DFT results

MoCoSi4 in R-3m
functional: MACE-MPA-0 (machine-learned potential)
bulk modulus B$_{0}$: 144 GPa